Calculated properties

[r2SCAN on HSE06 geometries] low quartz (SiO2), iron at an interstitial site (Fe_i), charge +2, spin 2, about C1 symmetry, nucleus: O with 2 Si at 1.65 to 1.68 Å and 1 Fe at 2.21 Å, 2.21 Å from the atom with the most spin (remark: in a test radical the isotropic part was over 25% off the all-electron value): isotropic hyperfine interaction with the oxygen-17 nucleus = -10.5 MHz, ¹⁷O anisotropic hfi parameter (A∥ − a)/2 = -1.89 MHz